First-principles data

triclinic Ca₃Au₄Zn₇ (P1̄, triclinic), neutral Au vacancy defect (5-fold site), 28-atom cell, from the pure elements by r²SCAN → defect formation energy 1.96 eV
Y3NiSn5 (P31m), neutral Sn vacancy (9-fold site), 27-atom cell, from the pure elements by r²SCAN+rVV10 → defect formation energy 0.61 eV
ScV3B8 (P6/mmm), neutral V-on-Sc antisite, 48-atom cell, from the pure elements by HSE06 (remark: doubtful: it includes the strain energy of another functional's geometry) → defect formation energy 1.16 eV
tetragonal In₂GaAlSb₄ (P4̄m2, tetragonal), neutral antisite In on the Ga sublattice, 32-atom cell, from the pure elements by rev-vdW-DF2 (remark: doubtful: it includes the strain energy of another functional's geometry) → defect formation energy 0.22 eV
tetragonal Cs₂SnCl₂I₂ (I4/mmm, tetragonal), neutral Cl vacancy defect, 35-atom cell, from the pure elements by r²SCAN → defect formation energy 3.27 eV
Rh6PtGa (C2/m), neutral Ga-on-Pt antisite, 32-atom cell, from the pure elements by r²SCAN → defect formation energy -1.37 eV
tetragonal WPt₆Au (P4/mmm, tetragonal), neutral antisite Pt on the W sublattice, 32-atom cell, from the pure elements by PET-MAD-S 1.6 (machine-learned potential) → defect formation energy 1.13 eV
Ta₃CSe₃, neutral antisite Se on the C sublattice in a sheet, 28-atom cell, from the pure elements by HSE06 (remark: doubtful: it includes the strain energy of another functional's geometry) → defect formation energy 2.78 eV
LaScGa2 (Fm-3m), neutral Sc-on-La antisite, 32-atom cell, from the pure elements by PET-OMat-S (machine-learned potential) → defect formation energy 0.13 eV
monoclinic Sr₂ZnIn₂ (C2/m, monoclinic), neutral In vacancy defect (next to 2 Zn), 30-atom cell, from the pure elements by PBEsol → defect formation energy 1.36 eV
hexagonal ScPt₂Sn (P6₃/mmc, hexagonal), neutral O interstitial defect, 32-atom cell, from the pure elements by MACE-MPA-0 (machine-learned potential) → defect formation energy -1.65 eV
monoclinic WSn₃S₅Se₃ (Cm, monoclinic), neutral W self-interstitial, 24-atom cell, from the pure elements by r²SCAN-L (remark: doubtful: it includes the strain energy of another functional's geometry) → defect formation energy -0.22 eV
rhombohedral ordered Ba₀.₂₅Ca₀.₇₅Al₂ (R3m, rhombohedral), neutral antisite Ba on the Ca sublattice (next to 12 Al, 3 Ba and 1 Ca), 48-atom cell, from the pure elements by MACE-MPA-0 (machine-learned potential) → defect formation energy 0.40 eV
hexagonal CaRu₆P₄ (P6̄m2, hexagonal), neutral Ru vacancy defect (11-fold site), 33-atom cell, from the pure elements by PBEsol → defect formation energy 1.85 eV
hexagonal Al₃N₂As (P6₃mc, hexagonal), neutral Al vacancy defect (next to 1 N), 48-atom cell, from the pure elements by r²SCAN → defect formation energy -1.32 eV
TaNi4Cu (F-43m), neutral C interstitial, 24-atom cell, from the pure elements by PBEsol → defect formation energy 2.10 eV